Computed values

Q: What does r2SCAN+rVV10 give for La3GeTe2 (space group Immm)?
A: The formation energy from the elements is -1.64 eV/atom.

Q: What does r2SCANh give for FeTi15S32 (space group Cm)?
A: The formation energy from the elements is -1.44 eV/atom.

Task: estimate the r²SCAN result for La3Ni3Ga (space group Cmcm).
Answer: formation energy from the elements -0.40 eV/atom

Task: estimate the r²SCAN result for BaSm2FeTe5 (space group I4/mcm).
Answer: formation energy from the elements -1.36 eV/atom

Task: estimate the r²SCAN result for MnFe2Ga3 (space group Cmmm) (no spin).
Answer: formation energy from the elements 0.28 eV/atom

Task: estimate the GGA-PBEsol result for Sc2HfN3 (space group P-3m1).
Answer: formation energy from the elements -2.08 eV/atom

Task: estimate the r²SCAN result for ZrSn2O6 (space group P42/mnm).
Answer: formation energy from the elements -2.45 eV/atom

Task: estimate the rev-vdW-DF2 result for TaNbSe (space group P4/nmm).
Answer: formation energy from the elements -0.53 eV/atom

Q: What does r²SCAN give for Ho2Pd3Al9 (space group Cmcm)?
A: The formation energy from the elements is -0.72 eV/atom.

Q: What does r²SCAN give for Nb16NiRu8B16 (space group P1) (no spin)?
A: The formation energy from the elements is -0.58 eV/atom.

Task: estimate the r2SCAN+rVV10 result for ZnIn2TeS3 (space group P3m1).
Answer: formation energy from the elements -0.63 eV/atom

Q: What does r²SCAN give for CuPS (space group Pnma)?
A: The formation energy from the elements is -0.30 eV/atom.

Task: estimate the r²SCAN result for Ba3Ag4Cd4 (space group Immm).
Answer: formation energy from the elements -0.29 eV/atom

Q: What does HSE give for Fe2B2O5 (space group P-1)?
A: The formation energy from the elements is -2.12 eV/atom.

Q: What does optB86b-vdW give for BTe (space group P63/mmc)?
A: The formation energy from the elements is 0.21 eV/atom.

Task: estimate the r2SCANh result for CrSn7O16 (space group C2).
Answer: formation energy from the elements -1.85 eV/atom